Computed values

intermetallic Mg₄ZnGa (P4/mmm), +1.5% uniaxial strain along [100] by SCAN+rVV10 -> DOS within ~0.2 eV of EF 0.355 states/eV per atom
palladium silver antimonide (Pd₃Ag₂Sb) (Cmmm) by DFT (r2SCAN) -> DOS within ~0.2 eV of EF 0.408 states/eV per atom
CuGe₄Se₃Te₂ (I4mm), at 1 GPa by r2SCAN+rVV10 -> DOS within ~0.2 eV of EF 0.373 states/eV per atom
hafnium nickel silicide (HfNi₂Si₂) (I4/mmm), +1% uniaxial strain along [110] by DFT-LDA -> DOS within ~0.2 eV of EF 0.499 states/eV per atom, E_strain 0.730 meV/atom, uniaxial tensile stress (negative in compression) 1.990 GPa
intermetallic Mg₂CoAl (P6₃/mmc) by HSE12 -> DOS within ~0.2 eV of EF 0.450 states/eV per atom
ReW₂S₄Se₂ (Cm), at 4 GPa by vdW-DF2 -> DOS within ~0.2 eV of EF 0.597 states/eV per atom
intermetallic LaCo (P6₃/mmc) by DFT (PBEsol) -> DOS within ~0.2 eV of EF 0.692 states/eV per atom, average vF 3.724 10⁵ m/s, spin polarisation in the vicinity of the Fermi level 1.96 %, largest atomic spin magnetic moment 0.689 μB, magnetocrystalline anisotropy energy (positive for an easy axis) -0.260 meV/atom, MAE per unit volume (positive for easy-axis anisotropy) -1.937 MJ/m³
Ti3Co2Au3 (P-62m), at 8 GPa by hybrid DFT (HSE06) (remark: doubtful: the average over energy may be far from the value at the Fermi level itself, and can even change the other way) -> DOS within ~0.2 eV of EF 0.439 states/eV per atom
chromium manganese sulfide (CrMn₃S₆) (R3̄) by N12 -> DOS within ~0.2 eV of EF 0.579 states/eV per atom, spin polarisation in the vicinity of the Fermi level -1.30 %, largest atomic spin magnetic moment 2.219 μB
hafnium rhodium zinc silicide (HfRh₄Zn₂Si) (P4/mmm) by rMS-RPBEl -> DOS within ~0.2 eV of EF 0.211 states/eV per atom
intermetallic Pd₂NiSn₄ (R3̄m) by hybrid DFT (HSE06) -> DOS within ~0.2 eV of EF 0.293 states/eV per atom
iron boride (FeB) (P6̄m2) by WC -> DOS within ~0.2 eV of EF 0.441 states/eV per atom, average vF 3.638 10⁵ m/s
intermetallic Nb₂Ru₅Co (Pmmm) by r2SCAN+rVV10 -> DOS within ~0.2 eV of EF 1.050 states/eV per atom
α-WP₂, +1.12% shear strain between [010] and [100] by hybrid DFT (HSE06) -> DOS within ~0.2 eV of EF 0.178 states/eV per atom
Ti₂WGe₂Si₄ (C2/m) by MS-B86bl -> DOS within ~0.2 eV of EF 0.428 states/eV per atom
Sc2Nb2Fe2SiGe3 (Cm), +1.5% biaxial strain in the (100) plane, other dimensions held by SG4 -> DOS within ~0.2 eV of EF 0.720 states/eV per atom